Simulation summary

According to r²SCAN, Sb on a Si site at the Si-terminated NiSi₂(111)/O-terminated α-quartz SiO₂(0001) coincidence interface (most open Si site substituted (one solute per 0.88 nm²), 7:4 commensurate cells, misorientation 19.1°, SiO₂ strains 2.4% and 2.4%) (remark: not checked against measurements; an idealized interface, with no sites tried inside the SiO2; the partner has distorted) has a ΔE_seg from a substitutional site in bulk NiSi₂ (negative = attractive) of -2.51 eV.